Within PBE, WSe3 (P6/mmm) is found to have an elastic stiffness coefficient c<sub>33</sub> of 151.0 GPa and an elastic stiffness coefficient c<sub>44</sub> of 13.80 GPa.